DFT results

A (001) slab of Pb₂O₃ (lead sesquioxide) (space group Pnma) (5.9 Å thin film) was studied in r2SCAN+rVV10, where its computed band gap equals 1.70 eV.

Within WC, the Hf₆C₃N₂O (100) surface (space group C2/m) (13.7 Å thin film) is found to have a computed band gap of 0.00 eV.

Within MGGAC, a film, in (110) orientation, of Ir₂Co (film thickness ~9 Å, {100}-oriented with respect to the parent cubic axes) is found to have a computed band gap of 0.00 eV.

Within DFT-HSE06, K2NaH3Cl6 (space group C2/m) is found to have a computed band gap of 6.58 eV.

the ordered Hg₀.₂₅Zn₀.₇₅S₀.₂₅Te₀.₇₅ (010) surface (space group Amm2) (21.2 Å thin film) was studied in mBEEF, where its computed band gap equals 0.52 eV.

A (010) slab of SrSiO₃ (strontium metasilicate) (space group Pna2₁) (22.5 Å thin film) was studied in HSE12s, where its computed band gap equals 5.59 eV.

Zr₄SiC₂P (space group P6̄m2) was studied in HSE12, where its computed band gap equals 0.00 eV.

Within HSE12s, the (11-20) surface of Mg6Pd2Cu (space group P-3m1) (6.9 Å film) is found to have a computed band gap of 0.00 eV.